{"formula": "WMoO6", "sg": "P4cc", "case": "+1% biaxial strain in the (110) plane", "xc": "PBEsol", "lattice constant a [Å]": 5.239, "lattice constant c [Å]": 8.055, "density [g/cm³]": 5.645, "mean distance to the nearest neighbour [Å]": 1.811, "shortest distance from O to its first shell of neighbours [Å]": 1.710, "longest distance from O to its first shell of neighbours [Å]": 1.902}
{"formula": "PdAuSn₈", "sg": "C222, no. 21", "case": "+0.8% [010] uniaxial strain", "xc": "PBEsol", "lattice constant a [Å]": 6.468, "lattice constant b [Å]": 11.67, "lattice constant c [Å]": 6.421, "density [g/cm³]": 8.585, "mean distance to the nearest neighbour [Å]": 2.797, "shortest distance from Pd to its first shell of neighbours [Å]": 2.789}
{"formula": "K3W4O12", "sg": "Im-3m", "case": "at 8 GPa", "xc": "PBEsol", "lattice constant a [Å]": 7.688, "density [g/cm³]": 7.635, "mean distance to the nearest neighbour [Å]": 2.046}
{"formula": "Ge₂Si", "sg": "P3m1, no. 156", "case": "+1% [11-20] uniaxial strain", "xc": "r2SCAN", "lattice constant a [Å]": 3.937, "lattice constant c [Å]": 19.49, "density [g/cm³]": 4.374, "mean distance to the nearest neighbour [Å]": 2.412, "shortest distance from Si to its first shell of neighbours [Å]": 2.391, "longest distance from Si to its first shell of neighbours [Å]": 2.419}
{"formula": "HfWCSi", "sg": "R3m", "xc": "r2SCAN", "lattice constant a [Å]": 3.244, "lattice constant c [Å]": 18.74, "density [g/cm³]": 11.74, "mean distance to the nearest neighbour [Å]": 2.290, "shortest distance from W to its first shell of neighbours [Å]": 2.161, "longest distance from W to its first shell of neighbours [Å]": 2.161}
{"formula": "Fe₆PtGe", "sg": "P4/mmm, no. 123", "xc": "PBE", "lattice constant a [Å]": 3.765, "lattice constant c [Å]": 7.035, "density [g/cm³]": 10.04, "mean distance to the nearest neighbour [Å]": 2.557, "shortest distance from Fe to its first shell of neighbours [Å]": 2.537, "longest distance from Fe to its first shell of neighbours [Å]": 2.662}
{"formula": "ordered Ge₀.₅Si₀.₅O₂", "sg": "I4₁md, no. 109", "xc": "PBE", "lattice constant a [Å]": 6.168, "lattice constant c [Å]": 5.605, "density [g/cm³]": 5.131, "mean distance to the nearest neighbour [Å]": 1.799}
{"formula": "HfTa₂NbC₄", "sg": "Cmmm, no. 65", "xc": "PBE", "lattice constant a [Å]": 6.390, "lattice constant b [Å]": 9.035, "lattice constant c [Å]": 3.191, "density [g/cm³]": 12.29, "mean distance to the nearest neighbour [Å]": 2.249, "shortest distance from Hf to its first shell of neighbours [Å]": 2.274}
{"formula": "ordered Ta₀.₅Nb₀.₅Al₃", "sg": "C2/m, no. 12", "xc": "PBEsol", "lattice constant a [Å]": 9.354, "lattice constant b [Å]": 11.48, "lattice constant c [Å]": 7.656, "density [g/cm³]": 5.789, "mean distance to the nearest neighbour [Å]": 2.704, "β of the conventional cell [°]": 114.2}
{"formula": "HgCdSeTe", "sg": "Pmm2", "xc": "PBE", "lattice constant a [Å]": 4.547, "lattice constant b [Å]": 4.558, "lattice constant c [Å]": 6.406, "density [g/cm³]": 6.498, "mean distance to the nearest neighbour [Å]": 2.750}
{"formula": "Pb₂HfTiO₆", "sg": "Imm2, no. 44", "xc": "PBEsol", "lattice constant a [Å]": 5.711, "lattice constant b [Å]": 8.021, "lattice constant c [Å]": 5.775, "density [g/cm³]": 9.248, "mean distance to the nearest neighbour [Å]": 2.039}
{"formula": "ZrTiS4", "sg": "P-3m1", "xc": "PBE+D3(BJ)", "lattice constant a [Å]": 3.510, "lattice constant c [Å]": 11.22, "density [g/cm³]": 3.708, "mean distance to the nearest neighbour [Å]": 2.488, "shortest distance from Ti to its first shell of neighbours [Å]": 2.443, "longest distance from Ti to its first shell of neighbours [Å]": 2.443}
{"formula": "MoRu₄", "sg": "P-6m2, no. 187", "case": "+1% (0001) biaxial strain", "xc": "PBEsol", "lattice constant a [Å]": 2.737, "lattice constant c [Å]": 21.43, "density [g/cm³]": 11.95, "mean distance to the nearest neighbour [Å]": 2.646, "shortest distance from Ru to its first shell of neighbours [Å]": 2.622, "longest distance from Ru to its first shell of neighbours [Å]": 2.737}
{"formula": "Ga₂AlAs₃", "sg": "Imm2, no. 44", "case": "+1% [010] uniaxial strain", "xc": "PBEsol", "lattice constant a [Å]": 4.027, "lattice constant b [Å]": 12.19, "lattice constant c [Å]": 5.654, "density [g/cm³]": 4.682, "mean distance to the nearest neighbour [Å]": 2.464, "shortest distance from As to its first shell of neighbours [Å]": 2.459}
{"formula": "Sn₂GeSeTe₂", "sg": "P-3m1, no. 164", "xc": "PBE", "lattice constant a [Å]": 4.353, "lattice constant c [Å]": 10.68, "density [g/cm³]": 6.102, "mean distance to the nearest neighbour [Å]": 3.032}
{"formula": "α-quartz SiO2", "sg": "P3221", "case": "-2.4% biaxial strain in the (0001) plane", "xc": "PBE", "lattice constant a [Å]": 4.909, "lattice constant c [Å]": 5.544, "density [g/cm³]": 2.587, "mean distance to the nearest neighbour [Å]": 1.624, "shortest distance from Si to its first shell of neighbours [Å]": 1.624, "longest distance from Si to its first shell of neighbours [Å]": 1.629, "measured": "unstrained SiO2 (alpha quartz, P3121): a = 4.913, c = 5.405 Å (298 K, X-ray powder diffraction); unstrained SiO2 (β-quartz (low-temperature form, trigonal), P3121): density 2.65 g/cm³ (293 K)"}